Computed values

r2SCAN+rVV10 gives triclinic C16H13IN2S (P-1, no. 2) a hole mass along the a-axis of 5.8 m_0. DFT-r2SCAN predicts that orthorhombic Ba2Y(CO3)2F3 (Pbcn, no. 60) has a hole mass along the a-axis of 13 m_0 and a m*_h,∥c of 21 m_0. r2SCAN+U+rVV10 gives MoSe2Cl12 (Fdd2) a b-axis hole effective mass of 6.1 m_0, a hole mass along the a-axis of 7.6 m_0 and a m*_h,∥c of 19 m_0. DFT-r2SCAN gives K3CuMg2Cl9 (C2/m) a b-axis hole effective mass of 0.94 m_0. DFT-r2SCAN gives hexagonal Pr(OH)3 a basal-plane hole effective mass of 2.5 m_0 and a m*_h,∥c of 0.73 m_0. DFT-r2SCAN predicts that orthorhombic Ba4Hf3TiO12 (Amm2, no. 38) has a hole mass along the a-axis of 2.2 m_0, a m*_h,∥c of 2.4 m_0 and a b-axis hole effective mass of 2.7 m_0. r2SCAN+rVV10 gives hexagonal Zn2In2S5 (P63mc, no. 186) a basal-plane hole effective mass of 0.59 m_0. r2SCAN+rVV10 predicts that CsNa2Cl3 (Immm) has a b-axis hole effective mass of 1.4 m_0, a hole mass along the a-axis of 3.4 m_0 and a m*_h,∥c of 3.9 m_0. r2SCAN+rVV10 gives trigonal Na2CeAs2 (P-3m1, no. 164) a basal-plane hole effective mass of 1.5 m_0 and a m*_h,∥c of 2.0 m_0. r2SCAN+U predicts that CsMgMoF6 (Imma) has a b-axis hole effective mass of 1.6 m_0, a m*_h,∥c of 35 m_0 and a hole mass along the a-axis of 48 m_0. r2SCAN+rVV10 predicts that trigonal RaSr2Bi2 (P-3m1, no. 164) has a basal-plane hole effective mass of 2.2 m_0 and a m*_h,∥c of 0.53 m_0. DFT-r2SCAN gives tetragonal KHgAsO4 (I-4, no. 82) a basal-plane hole effective mass of 10 m_0 and a m*_h,∥c of 14 m_0. r2SCAN+rVV10 gives triclinic C8H22Al2F2N2O8P2 (P-1, no. 2) a hole effective mass at 14° from the a axis of 8.4 m_0 and a hole mass along an axis tilted 9° from [1−10] of 38 m_0. r2SCAN+U gives gamma-FeO2H (Cmcm, no. 63) a m*_h,∥c of 1.5 m_0, a hole mass along the a-axis of 2.5 m_0 and a b-axis hole effective mass of 20 m_0. r2SCAN+rVV10 gives RbNaCdSe2 (P3m1) a basal-plane hole effective mass of 1.7 m_0 and a m*_h,∥c of 5.6 m_0. r2SCAN+rVV10 gives orthorhombic BeBr2·H2O (Cmc21, no. 36) a b-axis hole effective mass of 1.1 m_0, a hole mass along the a-axis of 1.6 m_0 and a m*_h,∥c of 2.3 m_0. r2SCAN+rVV10 gives tetragonal Rb2CuBr5 (I4mm, no. 107) a basal-plane hole effective mass of 1.5 m_0 and a m*_h,∥c of 2.1 m_0. r2SCAN+rVV10 predicts that monoclinic CsBiBeS3 (P21/m, no. 11) has a b-axis hole effective mass of 0.84 m_0, a hole eff. mass (18° from ab-plane normal) of 1.4 m_0 and a hole effective mass at 18° from the a axis of 5.0 m_0. DFT-r2SCAN predicts that rhombohedral Cs3Rb3ZnF8 (R-3m, no. 166) has a m*_h,∥c of 28 m_0. r2SCAN+rVV10 gives monoclinic Ag2HgI3Br (Cm, no. 8) a hole mass along an axis tilted 6° from [101] of 0.82 m_0, a b-axis hole effective mass of 1.4 m_0 and a hole mass along an axis tilted 14° from [10−1] of 2.5 m_0. r2SCAN+rVV10 gives monoclinic YPaS4 (C2/m, no. 12) a hole eff. mass (3° from ab-plane normal) of 0.55 m_0, a b-axis hole effective mass of 0.87 m_0 and a hole effective mass at 3° from the a axis of 2.6 m_0. DFT-r2SCAN gives orthorhombic KBi3O4Br2 (Amm2, no. 38) a b-axis hole effective mass of 1.1 m_0, a m*_h,∥c of 2.7 m_0 and a hole mass along the a-axis of 25 m_0. r2SCAN+rVV10 predicts that monoclinic C4H12N18O4Zn (P21/c, no. 14) has a m*_h,∥c of 3.0 m_0 and a b-axis hole effective mass of 28 m_0. DFT-r2SCAN predicts that dolomite-type MgCd(CO3)2 has a basal-plane hole effective mass of 2.5 m_0. DFT-r2SCAN gives Cs3(B12H12)Cl (R-3m) a basal-plane hole effective mass of 3.5 m_0 and a m*_h,∥c of 4.1 m_0. DFT-r2SCAN predicts that Sr2CaAlO4F (Fmmm) has a m*_h,∥c of 1.5 m_0, a hole mass along the a-axis of 2.2 m_0 and a b-axis hole effective mass of 3.6 m_0. r2SCAN+rVV10 gives ZnMnGa4Se8 (C2) a b-axis hole effective mass of 1.6 m_0, an effective mass of holes at 16° to the bc-plane normal of 2.3 m_0 and a hole effective mass at 16° from the c axis of 3.1 m_0. r2SCAN+rVV10 predicts that monoclinic Zn2(SeO3)Cl2 (P21/c, no. 14) has a hole mass along an axis tilted 7° from [101] of 2.5 m_0, a hole mass along an axis tilted 7° from [10−1] of 4.5 m_0 and a b-axis hole effective mass of 12 m_0. DFT-r2SCAN predicts that BaCa3(CO3)4 (R32) has a basal-plane hole effective mass of 4.5 m_0 and a m*_h,∥c of 8.7 m_0. As measured, PbS (Fm-3m) has a hole mass of 0.1 m_e (approximate) and a hole mass of 0.1 m_e. r2SCAN+rVV10 gives PbS (P63/m) a basal-plane hole effective mass of 1.1 m_0 and a m*_h,∥c of 0.45 m_0. r2SCAN+rVV10 predicts that In3PTe3 (Pmn21) has a hole mass along the a-axis of 0.21 m_0 and a m*_h,∥c of 0.95 m_0. r2SCAN+rVV10 gives Ca2ZnBiSb (Cmc21) a m*_h,∥c of 0.12 m_0, a b-axis hole effective mass of 0.50 m_0 and a hole mass along the a-axis of 0.73 m_0.